| formula | symmetry | system | theory | DMFT plasma frequency from the optical conductivity below 0.5 eV [eV] |
|---|---|---|---|---|
| layered perovskite Sr2RuO4 | I4/mmm | double counting: following, bands: r2scan, kelvin: 600, wavelength: 633 | r2SCAN+DMFT at 600 K with no U on the anions, paramagnetic, from the conductivity under 0.5 eV | 2.86 |
| orthorhombic LaTiN2 | Pnma | double counting: following, bands: r2scan, kelvin: 600, wavelength: 5000 | r2SCAN+DMFT at 600 K with no U on the anions, paramagnetic, from the conductivity under 0.5 eV | 3.23 |